DFT results

Formula & Space group & System & Theory & Enthalpy of solution of S substituting for C [eV] & E_sol(S_C) at the solubility limit [eV] & ΔV per S-for-C substitution [Å3] \\
\hline
Zr2AlC MAX phase & P63/mmc & dilute S solute & r²SCAN & -2.71 & 1.07 & 7.4 \\
TiHf₂C₃ & P3̄m1 & dilute limit of S doping & r²SCAN & -2.06 & 0.67 & 9.6 \\
V5Ga2C3 & R-3m & dilute S solute & r²SCAN & 1.16 & 2.91 & 9.2 \\